Computed values

Crystal	System	Method	Remark	Result
gas-phase protolysis NiCp2 + HCl → NiCpCl + CpH	-	transition-state theory with Eckart tunneling on ωB97M-V//ωB97X-D3(BJ)	this method missed its lab check on rates; part of the path wasn't followed, so the barrier may be higher	log₁₀ reaction probability per collision (100 °C, high-pressure limit) -11.0; log₁₀ reaction probability per collision (200 °C, high-pressure limit) -9.3; log₁₀ reaction probability per collision (300 °C, high-pressure limit) -8.2; log₁₀ reaction probability per collision (400 °C, high-pressure limit) -7.4
bare α-Al2O3(0001)	surface Al atom (bonded to 3 O, and to C of the adsorbate; 0.2 Å above the adsorbate-free surface's top heavy atom) beside intact adsorbed CO, coverage 0.73 per nm²	r2SCAN ΔSCF on r2SCAN+rVV10 geometries	its calibration, in a metal, may not carry over	Al 2p3/2 binding energy (referenced to the vacuum level of the adsorbate-free surface, calibrated to one measured line) 78.80 eV